Calculated properties

Al₃AsP₂ (P3m1, trigonal) / HSE06 / calculated largest energy gap near the Fermi level 2.068 eV / calculated E_gap (HOMO-LUMO) 2.068 eV